Within r²SCAN, Cu$_3$AsS$_2$Se$_2$ (Fmm2, #42) ((100) in-plane biaxial strain of +1.6%) is found to have a longest distance from Se to its first shell of neighbours of 2.441 Å and a strain normal to the (100) plane of -1.292 %.
Zr$_3$S$_3$Se$_2$Te (Cm, #8) ((001) in-plane biaxial strain of -1.5%) was studied in r2SCAN+D3(BJ), where its longest distance from Se to its first shell of neighbours equals 2.704 Å and its strain normal to the (001) plane equals 0.739 %.